{"formula": "TaNiAl", "sg": "Imma", "case": "same cell size and shape as TaAgAl", "xc": "HSEsol", "density of states within about 0.2 eV of the Fermi level [states/eV per atom]": 0.689}